Calculated properties

When tetragonal MgO [P4_2/mnm, #136] is calculated with r²SCAN, the me* (DOS) is 0.38 m_e, the effective density of states in the conduction band at room temperature is 5.9e+18 cm⁻³, the spacing of the two lowest CBs is 4.66 eV, the effective mass (holes) is 3.0 m_e, the mdh* is 7.3 m_e and the hole effective density of states (Nv) at room temperature is 4.9e+20 cm⁻³.